DFT results

- Al-on-Ga substitutional defect near the amorphous Al₂O₃/amorphous InGa₃Zn₂O₈ heterointerface, 4-coordinated site (all O) in amorphous InGa₃Zn₂O₈, 0.3 Å away from interface 1: HSE06 (remark: one site in one model; shallow levels aren't counted) stable charge across the gap of amorphous InGa3Zn2O8 0.00 e
- O vacancy in the vicinity of the a-InGa₃Zn₂O₈/a-HfO₂ interface, 1.4 Å from interface 1 on the amorphous InGa₃Zn₂O₈ side: r2SCAN (remark: one site in one model; shallow levels aren't counted; includes a wider rearrangement of the stack; a lower structure may be missing) stable charge across the gap of amorphous InGa3Zn2O8 2 e